DFT results

crystal; space group; system; theory; remark; result; experiment
trigonal ordered Hf0.5Ti0.5S2; P3m1, trigonal; -; LDA (VWN); -; directional harmonic mean hole mass ⟨1/mh*⟩⁻¹ 0.619 m_0; -
orthorhombic Cd2BaS3; Cmmm, orthorhombic; -; PBE+rVV10L; doubtful: it includes the strain energy of another functional's geometry; ΔEf -0.9 eV per atom; -
SnGeO4; P21/c; -0.75% biaxial strain in the (100) plane; rigid-ion Morse (force field); -; "strain-induced change in total energy 1.758 meV/atom; direction-averaged in-plane stress σip (positive for tension) -3.574 GPa"; -
L12 FeNi3; Pm-3m, cubic; -; r²SCAN; -; magnetic moment 1.3 μ_B/atom; saturation moment per atom 1.2 μB (Cu3Au type, ordered, approximate)
hexagonal ordered In0.5Ga0.5S; P-6m2, hexagonal; -1% isotropic strain within the (0001) plane; PET-OMAD-S+D3(BJ) (machine-learned potential); -; atomic volume 22 Å^3/atom; -
WCu5; P6322; -; CHGNet 0.3.0 (machine-learned potential); -; atomic volume 13 Å^3/atom; -
hexagonal BP; P6_3/mmc, hexagonal; -; rev-vdW-DF2; -; compression modulus 71 GPa; BP (F-43m): bulk modulus 172 GPa
orthorhombic PtCoGe3; Pnma, orthorhombic; -; PBE; -; atomic volume 16 Å^3/atom; -